| compound | case | functional | remark | E_HOMO of the slab's top half (vs. vacuum level) [eV] | local LUMO energy in the slab's upper half (vacuum level as zero) [eV] |
|---|---|---|---|---|---|
| 4H-SiC(0001) with a full H monolayer on the surface Si atoms, after 3.1 nm⁻² of the H have been replaced by Br | lateral cell area of 0.98 nm² | HSE06//r2SCAN+rVV10 | on the hexagonally stacked one of this polytype's two terraces; r2SCAN+rVV10 missed its lab check on level shifts | -7.16 | -3.50 |